Formula  Symmetry  System  Theory  Remark  Result
vapor-phase ligand metathesis of Mo(C2H5)Cl3 with Zn(C2H5)2 giving Mo(C2H5)2Cl2 and Zn(C2H5)Cl  -  -  ωB97M-V//ωB97X-D3(BJ)  not checked against measurements  reaction enthalpy at 298 K -45.8 kJ/mol; Gibbs energy of reaction at 100 °C and 1 bar -34.6 kJ/mol; Gibbs energy of reaction at 200 °C and 1 bar -32.6 kJ/mol; Gibbs energy of reaction at 300 °C and 1 bar -30.8 kJ/mol; Gibbs energy of reaction at 400 °C and 1 bar -29.1 kJ/mol
YAl3N4  Cm  Li at the Al position, atomically ordered alloy, substitution at the 2a Wyckoff site, 4 neighbouring N atoms, average site–N distance 1.95 Å  r2SCAN with HSE06 band edges  the host's gap may be too narrow  transition level above valence band (0/-2) 1.71 eV; transition level below conduction band (0/-2) 2.00 eV
Si(100)-(2×1), with one Cl on each dimer atom  -  etch step (*Si)2(*SiCl)SiCl + H2O(g) → (*Si)2SiCl(OH) + *SiHCl (H2O breaking the Si-Si dimer bond), 1.18 nm² cell  HSE06-D3(BJ)//r2SCAN+rVV10  not checked against measurements  adsorption energy before reaction (negative if bound) -0.31 eV
P-4m2 InAlP2 doped with 1.4×10²¹ cm⁻³ Si (12.5% of the Al sites)  -  ordered alloy, neutral dopants in a periodic supercell, undoped r2SCAN lattice parameters, without SOC  LAK on r2SCAN geometries  the same calculation in HSE06 missed its lab check  optical effective mass along c (undoped host with as many electrons in rigid bands) 0.409 m_e; optical effective mass perpendicular to c (undoped host with as many electrons in rigid bands) 0.542 m_e
third transition state in the aqueous oxidation of the Si-Si bond of Si(SiH3)(OH)2-SiH3 (a cluster model of silicon) by H2O2  -  2 further explicit waters, etchant at 1 mol/L, multistep oxidation; at this point: Si-O forms, Si-Si breaks, O-O breaks and H transfer  B3LYP-D4/C-PCM  -  Si-Si distance (bond to the leaving group) 2.464 Å; magnitude of the imaginary frequency 401 cm-1
wurtzite AlN  P63mc  Os on Al's site, net spin 1 μB at charge +2 and 0 μB at charge +1  DD-r2SCAN  such values missed their lab check  vertical emission energy if radiative (electron capture at charge +2) 4.12 eV; vertical photoionization energy (electron release from charge +1) 5.51 eV; vertical emission energy if radiative (hole capture at charge +1) 1.14 eV; vertical photoionization energy (hole release from charge +2) 2.53 eV
amorphous In-Ga-Zn-O (In:Ga:Zn = 2:1:2)  -  In atom (neighbours O at 2.03, 2.13, 2.19 and 2.22 Å; H at 1.84 Å; nearest metal Zn at 3.12 Å; 1.84 Å from the defect) at an O vacancy holding one H (charge 0; as H on metal; the missing O was bonded to 2 In and 1 Zn; nearest metals Zn at 1.8 Å, In at 2.2 Å, In at 2.3 Å, Zn at 2.9 Å and Ga at 3.5 Å)  r²SCAN  not checked against measurements; a learned potential made the glass; it may ionize in a larger cell; this method's Ga and In couplings were 30 to 70% too small in two measured radicals; the isotropic part lacks core polarization; this form is never the stable one in HSE06  isotropic ¹¹⁵In hyperfine coupling 766 MHz; principal ¹¹⁵In hyperfine value (smallest in size) 743 MHz; principal ¹¹⁵In hyperfine value (middle in size) 744 MHz; principal ¹¹⁵In hyperfine value (largest in size) 812 MHz
Cu(CH3N(CH3)CH2C(CH3)O)* → Cu* + CH3N(CH3)CH2C(CH3)O* at the Al/Cu-terminated η2-CuAl(001) surface, with axes labelled so that b < c < a  -  -  RPBE//rev-vdW-DF2  this method puts whole depositions too far uphill  reaction energy (each species adsorbed separately) -0.02 eV
GaN  -  interstitial Ru atom, charge +1, spin 1/2, about Cs symmetry, nucleus: N with 4 Ga at 1.90 to 2.07 Å and 1 Ru at 2.33 Å, 2.33 Å from the atom with the most spin  HSE06  this charge is never the stable one  isotropic ¹⁴N hyperfine coupling a 43.8 MHz; axial ¹⁴N hyperfine coupling b (A∥ = a + 2b) 3.48 MHz; quadrupole coupling eQVzz/h of ¹⁴N 0.66 MHz; field-gradient asymmetry η 0.18; net spin on the atom (in its Voronoi cell) 0.080 electrons; net s spin on the atom (in its PAW sphere) 0.014 electrons
monoclinic HfO2  -  In–Li complex (In_Hf–Li_i), charge -1, spin 1/2, about C1 symmetry, nucleus: Hf with 7 O at 2.04 to 2.24 Å, 3.31 Å from the atom with the most spin  PBEsol on HSE06 geometries  this charge is never the stable one  net spin on the atom (in its Voronoi cell) 0.041 electrons
HfZrO4  Pc  F–La complex (F_O–La_Zr), polar orthorhombic phase, Hf and Zr in alternate (001) planes, charge +1, spin 1/2, on the O site with 2 Hf and 1 Zr at a mean 2.11 Å, about C1 symmetry, nucleus: F with 2 Hf at 2.11 to 2.19 Å and 1 La at 2.47 Å, part of the defect, 3.42 Å from the atom with the most spin  HSE06  a lower, rearranged state exists; in a test radical the isotropic part was over 25% off the all-electron value  principal ¹⁹F hyperfine value (smallest in size) -0.64 MHz; principal ¹⁹F hyperfine value (middle in size) -1.53 MHz; principal ¹⁹F hyperfine value (largest in size) 2.79 MHz; core-polarization part of the isotropic ¹⁹F hyperfine coupling -0.07 MHz
acid hydrolysis of the Si–N bond in the silicon nitride cluster model SiF3-NHSiH3 by H3O⁺ in aqueous solution  -  with 3 extra explicit water molecules and 1 M etchant, via an associative route  ωB97M-V/SMD//B3LYP-D4  this method missed its lab check  Gibbs energy of the product complex relative to the separated reactants (25 °C) -24.8 kJ/mol
SiO2 (amorphous, F coverage 4.1 nm⁻²)  -  etch step (*O)3SiF + CF4(g) → (*O)2SiF2 + *OCF3 (CF4 breaking the Si-O back bond), attack on the 1.64 Å bond of the Si with pre-reaction bonds to F (1.56 Å) and O (1.61, 1.62, 1.64 Å), in a cell of 1.45 nm²  transition-state theory on HSE06-D3(BJ)//r2SCAN+rVV10 with a CCSD(T) cluster correction  r2SCAN+rVV10 missed its lab check on barriers; one patch of a glass that a learned potential made; one site of one small amorphous model; the surface is metastable, as it has a lower form  log10 of the rate of crossing the barrier in s⁻¹ (from the gas at 1 Torr, per free site, 25 °C) -58.0; log10 of the rate of crossing the barrier in s⁻¹ (from the gas at 1 Torr, per free site, 250 °C) -32.2; log10 of the rate of crossing the barrier in s⁻¹ (from the gas at 1 Torr, per free site, 600 °C) -18.3; log10 of the rate constant of crossing the barrier in s⁻¹ (from the adsorbed state, 25 °C) -51.2; log10 of the rate constant of crossing the barrier in s⁻¹ (from the adsorbed state, 250 °C) -24.1
the reaction CHC* → CH* + C* on Ru/Si-terminated CsCl-type RuSi(110) precovered with 14.4 Si per nm²  -  0.97 nm² cell  harmonic transition-state theory on r2SCAN+rVV10//rev-vdW-DF2  the same calculation in rev-vdW-DF2 missed its lab check on clean surfaces' barriers; an adsorbed state may be short-lived; the surface itself rearranges  log10 of the forward rate constant in s⁻¹ (200 °C) -6.2; log10 of the forward rate constant in s⁻¹ (300 °C) -2.7; log10 of the forward rate constant in s⁻¹ (400 °C) -0.3
NbAl3  I4/mmm  helium trapped by the aluminum vacancy, energetically preferred site on the aluminum sublattice, helium adjacent to 4 Nb and 8 Al  PBEsol on rescaled r2SCAN geometries  not checked against measurements  binding energy of interstitial He to the vacancy (positive if they attract, without zero-point energy) 2.18 eV; binding energy of interstitial He to the vacancy (positive if they attract, with zero-point energy from r2SCAN) 2.22 eV
MoSi2  I4/mmm  free-standing (101) slab, 1.19 nm thick,, 12-atomic-layer slab, both surfaces Si-terminated, unrelaxed spacing of 0.99 Å to the subsurface Mo layer, ordered F adlayer (7.4 atoms/nm²) on the top surface, T = 300 K, transport along [010]  PBEsol on rescaled r2SCAN geometries  not checked against measurements  ballistic conductance per width 4.69 G₀/nm; ballistic conductance per cross-sectional area 0.307 ×10¹⁵ S/m²; ratio to the bulk's ballistic conductance per area 2.61; ratio to the bulk's conductivity (at the same constant relaxation time) 1.72; ratio to the clean film's ballistic conductance (along the same crystal direction) 0.618